First-principles data

- Ti5Zn2GaN2 [P-6m2, hexagonal]: r2SCAN compression modulus 143 GPa
- Y2BiInTa2O12 [P2/c, monoclinic]: PBEsol compression modulus 119 GPa
- W4Re [I4/mmm, tetragonal]: PBEsol compression modulus 336 GPa
- LaNiC2 [Amm2]: r2SCAN compression modulus 141 GPa
- TiVO3 [R-3, rhombohedral]: r2SCAN compression modulus 205 GPa
- HfTa3Ni3Al5 [Cm]: PBEsol compression modulus 178 GPa
- W3Mn2Al [P-3m1]: r2SCAN compression modulus 197 GPa
- Ti3TaN [Pm-3m, cubic]: r2SCAN compression modulus 188 GPa